Simulation summary

We ran harmonic transition-state theory on RPBE//rev-vdW-DF2 on the reaction Ru(dmpd)2* → Ru(CH3C(CH2)CHC(CH2)CH2)(dmpd)* + H* on Ru(10-15) precovered with 5.9 CO per nm² (1.69 nm² cell, dmpd: 2,4-dimethylpentadienyl) (remark: may be too fast, as any rise to the separated fragments isn't counted; the reactant is unbound in this method, so this means little) and found that its log10 of the forward rate constant in s⁻¹ (200 °C) is 9.3, its log10 of the forward rate constant in s⁻¹ (300 °C) is 10.0 and its log10 of the forward rate constant in s⁻¹ (400 °C) is 10.4.

We ran harmonic transition-state theory on optB88-vdW//rev-vdW-DF2 on SiH3CH3* → SiH2CH3* + H* on a RuSi(110) slab (CsCl type, Ru/Si-terminated) with a preadsorbed Cl coverage of 7.2 nm⁻² (supercell area of 0.97 nm²) (remark: the same calculation in rev-vdW-DF2 missed its lab check on clean surfaces' barriers; the layer rearranges into a higher form than its reference, and a lower one may exist; the surface itself rearranges) and found that its log10 of the forward rate constant in s⁻¹ (200 °C) is 8.6, its log10 of the forward rate constant in s⁻¹ (300 °C) is 9.4 and its log10 of the forward rate constant in s⁻¹ (400 °C) is 9.9.

We ran harmonic transition-state theory on optB88-vdW//rev-vdW-DF2 on the reaction Ni(dmap)2* → Ni(CH3N(CH3)CH2C(CH3)O)(dmap)* + H* on Al/Ni-terminated NiAl(110) precovered with 21.9 Ni per nm² (1.64 nm² cell, dmap: 1-dimethylamino-2-propoxide) (remark: the same calculation in rev-vdW-DF2 missed its lab check on clean surfaces' barriers; may be too fast, as any rise to the separated fragments isn't counted) and found that its log10 of the forward rate constant in s⁻¹ (200 °C) is 5.2, its log10 of the forward rate constant in s⁻¹ (300 °C) is 6.7, its log10 of the forward rate constant in s⁻¹ (400 °C) is 7.7 and its log10 of the reaction probability per collision from the gas (300 °C) is 0.0.

We ran harmonic transition-state theory on rev-vdW-DF2 on CH2CH* → CH2* + CH* on Rh(100) (remark: this method missed its lab check on barriers) and found that its log10 of the forward rate constant in s⁻¹ (200 °C) is 1.5, its log10 of the forward rate constant in s⁻¹ (300 °C) is 3.6, its log10 of the forward rate constant in s⁻¹ (400 °C) is 5.0 and its log10 of the backward rate constant in s⁻¹ (300 °C, per site at unit coverages) is -1.0.

When Ir(CH2CHCH2)(CO)3* + O* → Ir(CH2CHCH2)(CO)2* + CO2* on Ir(100) is calculated with harmonic transition-state theory on RPBE//rev-vdW-DF2 (remark: only an estimate, as no saddle converged), the log10 of the forward rate constant in s⁻¹ (200 °C, per site at unit coverages) is -0.8, the log10 of the forward rate constant in s⁻¹ (300 °C, per site at unit coverages) is 1.6, the log10 of the forward rate constant in s⁻¹ (400 °C, per site at unit coverages) is 3.4 and the log10 of the backward rate constant in s⁻¹ (300 °C, per site at unit coverages) is 6.6.

When the reaction AlCl2I* → AlClI* + Cl* on Al-terminated Ni2Al3(10-11) is calculated with harmonic transition-state theory on optB88-vdW//rev-vdW-DF2 (remark: the same calculation in rev-vdW-DF2 missed its lab check on barriers), the log10 of the forward rate constant in s⁻¹ (200 °C) is 9.1, the log10 of the forward rate constant in s⁻¹ (300 °C) is 9.8, the log10 of the forward rate constant in s⁻¹ (400 °C) is 10.3, the log10 of the backward rate constant in s⁻¹ (300 °C, per site at unit coverages) is 9.7 and the log10 of the reaction probability per collision from the gas (300 °C) is 0.0.

When the reaction AlH(Me-amd)* → Al(Me-amd)* + H* on Al/Cu-terminated η2-CuAl(001) (axes b < c < a) (Me-amd: N,N'-dimethylacetamidinate) is calculated with harmonic transition-state theory on rev-vdW-DF2 (remark: this method missed its lab check on barriers; the barrier may be too low, as DFT didn't follow the whole path), the log10 of the forward rate constant in s⁻¹ (200 °C) is 0.6, the log10 of the forward rate constant in s⁻¹ (300 °C) is 3.2, the log10 of the forward rate constant in s⁻¹ (400 °C) is 5.0 and the log10 of the backward rate constant in s⁻¹ (300 °C, per site at unit coverages) is 8.9.

We ran harmonic transition-state theory on r2SCAN+rVV10//rev-vdW-DF2 on the reaction Cu(cyclo[CCHCHCHCH])(P(CH3)3)* → Cu(P(CH3)3)* + cyclo[CCHCHCHCH]* on Al/Cu-terminated θ-CuAl2(101) (remark: the same calculation in rev-vdW-DF2 missed its lab check on barriers) and found that its log10 of the forward rate constant in s⁻¹ (200 °C) is 10.1, its log10 of the forward rate constant in s⁻¹ (300 °C) is 10.4, its log10 of the forward rate constant in s⁻¹ (400 °C) is 10.7 and its log10 of the backward rate constant in s⁻¹ (300 °C, per site at unit coverages) is 5.9.

When the reaction CH2C(CH2)NC(CH2)N* → CH2C(CH2)N* + CH2CN* on Ni/Si-terminated NiSi(010) (axes b < a < c) is calculated with harmonic transition-state theory on RPBE//rev-vdW-DF2 (remark: the surface itself rearranges; the barrier may be too low, as DFT didn't follow the whole path), the log10 of the forward rate constant in s⁻¹ (200 °C) is 6.2, the log10 of the forward rate constant in s⁻¹ (300 °C) is 7.6 and the log10 of the forward rate constant in s⁻¹ (400 °C) is 8.5.

We ran harmonic transition-state theory on RPBE//rev-vdW-DF2 on CHNC* → CH* + CN* on Pt(111) and found that its log10 of the forward rate constant in s⁻¹ (200 °C) is 2.1, its log10 of the forward rate constant in s⁻¹ (300 °C) is 4.0, its log10 of the forward rate constant in s⁻¹ (400 °C) is 5.4 and its log10 of the backward rate constant in s⁻¹ (300 °C, per site at unit coverages) is 0.1.

We ran harmonic transition-state theory on r2SCAN+rVV10//rev-vdW-DF2 on the reaction SiH3SiHSiH3* → SiH3SiH* + SiH3* on Sc/Si-terminated ScSi(010) (axes c < a < b) (remark: the same calculation in rev-vdW-DF2 missed its lab check on barriers) and found that its log10 of the forward rate constant in s⁻¹ (200 °C) is 9.5, its log10 of the forward rate constant in s⁻¹ (300 °C) is 10.0, its log10 of the forward rate constant in s⁻¹ (400 °C) is 10.3 and its log10 of the backward rate constant in s⁻¹ (300 °C, per site at unit coverages) is 4.4.

We ran harmonic transition-state theory on optB88-vdW//rev-vdW-DF2 on the reaction TaH2(NH3)Cp2* → TaH2(NH2)Cp2* + H* on N-terminated ε-TaN(10-11) (remark: the same calculation in rev-vdW-DF2 missed its lab check on barriers; an adsorbate's ring lies on the surface, and has nearly left its metal; the saddle is mainly another motion than the bond's breaking) and found that its log10 of the forward rate constant in s⁻¹ (200 °C) is 0.4, its log10 of the forward rate constant in s⁻¹ (300 °C) is 2.9 and its log10 of the forward rate constant in s⁻¹ (400 °C) is 4.6.

When the reaction Ni(PF3)2* → Ni(PF3)* + PF3* on Ni-terminated δ-Ni2Si(100) (axes b < a < c) is calculated with harmonic transition-state theory on optB88-vdW//rev-vdW-DF2 (remark: the same calculation in rev-vdW-DF2 missed its lab check on barriers; no saddle, as the path falls straight to the products), the log10 of the forward rate constant in s⁻¹ (200 °C) is 13.0, the log10 of the forward rate constant in s⁻¹ (300 °C) is 12.9, the log10 of the forward rate constant in s⁻¹ (400 °C) is 12.8 and the log10 of the backward rate constant in s⁻¹ (300 °C, per site at unit coverages) is 4.2.

We ran harmonic transition-state theory on r2SCAN+rVV10//rev-vdW-DF2 on the reaction Al(C2H5)3Cl* + ZrCpCl2* → Zr(C2H5)CpCl2* + Al(C2H5)2Cl* on Al-terminated D023-ZrAl3(110) (remark: the same calculation in rev-vdW-DF2 missed its lab check on barriers; further bonds break past the saddle) and found that its log10 of the forward rate constant in s⁻¹ (200 °C, per site at unit coverages) is -3.7, its log10 of the forward rate constant in s⁻¹ (300 °C, per site at unit coverages) is -1.1 and its log10 of the forward rate constant in s⁻¹ (400 °C, per site at unit coverages) is 0.8.

When the reaction SiH3CH3* → SiH2CH3* + H* on Si-terminated Mo5Si3(110) is calculated with harmonic transition-state theory on RPBE//rev-vdW-DF2 (remark: the barrier may be too low, as DFT didn't follow the whole path; it probably has a faster way to split), the log10 of the forward rate constant in s⁻¹ (200 °C) is 12.8, the log10 of the forward rate constant in s⁻¹ (300 °C) is 12.8, the log10 of the forward rate constant in s⁻¹ (400 °C) is 12.8, the log10 of the backward rate constant in s⁻¹ (300 °C, per site at unit coverages) is 6.7 and the log10 of the reaction probability per collision from the gas (300 °C) is -0.2.

When the reaction RuCp2* → Ru(cyclo[CCHCHCHCH])(Cp)* + H* on Al/Ru-terminated RuAl(110) is calculated with harmonic transition-state theory on optB88-vdW//rev-vdW-DF2 (remark: the same calculation in rev-vdW-DF2 missed its lab check on barriers), the log10 of the forward rate constant in s⁻¹ (200 °C) is 10.8, the log10 of the forward rate constant in s⁻¹ (300 °C) is 11.2, the log10 of the forward rate constant in s⁻¹ (400 °C) is 11.5 and the log10 of the reaction probability per collision from the gas (300 °C) is 0.0.

When the reaction Zr(cyclo[CCHCHCHCH])CpCl2* → ZrCpCl2* + cyclo[CCHCHCHCH]* on Si-terminated ZrSi2(021) (axes c < a < b) is calculated with harmonic transition-state theory on rev-vdW-DF2 (remark: this method missed its lab check on barriers; the saddle has no imaginary mode on a rigid slab; the barrier may be too low, as DFT didn't follow the whole path; DFT didn't follow the whole path), the log10 of the forward rate constant in s⁻¹ (200 °C) is -0.8, the log10 of the forward rate constant in s⁻¹ (300 °C) is 1.6, the log10 of the forward rate constant in s⁻¹ (400 °C) is 3.4 and the log10 of the backward rate constant in s⁻¹ (300 °C, per site at unit coverages) is -2.8.

We ran harmonic transition-state theory on RPBE//rev-vdW-DF2 on the surface reaction HfCl4* + SiI3* → HfCl3* + SiClI3* on the Si-terminated HfSi(210) surface (axes b < c < a) (remark: an adsorbate has partly split; close to its periodic image, so may depend on the cell's size; the barrier may be too low, as DFT didn't follow the whole path; a much lower path may exist) and found that its log10 of the forward rate constant in s⁻¹ (200 °C, per site at unit coverages) is -8.8, its log10 of the forward rate constant in s⁻¹ (300 °C, per site at unit coverages) is -5.1 and its log10 of the forward rate constant in s⁻¹ (400 °C, per site at unit coverages) is -2.5.

When the reaction Ni(tmeda)(CH3)Cl* → Ni(tmeda)Cl* + CH3* on Ni(111) (tmeda: tetramethylethylenediamine) is calculated with harmonic transition-state theory on optB88-vdW//rev-vdW-DF2 (remark: the same calculation in rev-vdW-DF2 missed its lab check on barriers; the barrier may be far too high, as the path may not begin at the reactant's lowest pose; the saddle is mainly another motion than the bond's breaking; further bonds break past the saddle), the log10 of the forward rate constant in s⁻¹ (200 °C) is 5.5, the log10 of the forward rate constant in s⁻¹ (300 °C) is 6.7, the log10 of the forward rate constant in s⁻¹ (400 °C) is 7.6 and the log10 of the backward rate constant in s⁻¹ (300 °C, per site at unit coverages) is -2.0.

We ran harmonic transition-state theory on rev-vdW-DF2 on Mo(PF3)3(ads) → Mo(PF3)2(ads) + PF3(ads) on hexagonal MoSi2(10-11) (Si termination) (remark: this method missed its lab check on barriers) and found that its log10 of the forward rate constant in s⁻¹ (200 °C) is -3.4, its log10 of the forward rate constant in s⁻¹ (300 °C) is -0.4, its log10 of the forward rate constant in s⁻¹ (400 °C) is 1.7 and its log10 of the backward rate constant in s⁻¹ (300 °C, per site at unit coverages) is 2.4.

When the reaction HCl* → Cl* + H* on Si-terminated NbSi2(10-12) precovered with 3.9 SiCl per nm² (supercell area of 1.53 nm²) is calculated with harmonic transition-state theory on rev-vdW-DF2 (remark: this method missed its lab check on clean surfaces' barriers), the log10 of the forward rate constant in s⁻¹ (200 °C) is 10.0, the log10 of the forward rate constant in s⁻¹ (300 °C) is 10.3, the log10 of the forward rate constant in s⁻¹ (400 °C) is 10.5, the log10 of the backward rate constant in s⁻¹ (300 °C, per site at unit coverages) is 4.5 and the log10 of the reaction probability per collision from the gas (300 °C, if the layer doesn't block it) is -1.5.

We ran harmonic transition-state theory on optB88-vdW//rev-vdW-DF2 on acacH* → acac* + H* on Co/Si-terminated CoSi2(110) (Hacac: acetylacetone (enol), acac: acetylacetonate) (remark: the same calculation in rev-vdW-DF2 missed its lab check on barriers) and found that its log10 of the forward rate constant in s⁻¹ (200 °C) is 8.1, its log10 of the forward rate constant in s⁻¹ (300 °C) is 9.1, its log10 of the forward rate constant in s⁻¹ (400 °C) is 9.8, its log10 of the backward rate constant in s⁻¹ (300 °C, per site at unit coverages) is 4.1 and its log10 of the reaction probability per collision from the gas (300 °C) is 0.0.